Computed values

1. Ti₂TaPt in No. 131: r2SCAN elastic constant (C11) 350 GPa, elastic constant (C12) 101 GPa, elastic constant (C13) 110 GPa, elastic constant (C33) 387 GPa, elastic constant (C44) 82.5 GPa, elastic constant (C66) 81.3 GPa